Computed values

compound	system	theory	remark	shortest F–W bond length to the surface [angstrom]	longest F–W bond length to the surface [angstrom]	height along the surface normal, measured from the adsorbate-free slab's topmost heavy atom [angstrom]
adsorbate-free W(110)	F atom (bonded to 2 W of the surface; one of 2 alike) of reacted CF3 (split into CF (on W) and 2 × F (on W)), coverage 0.88 per nm²	r2SCAN+rVV10	other products may be lower	2.10	2.12	1.6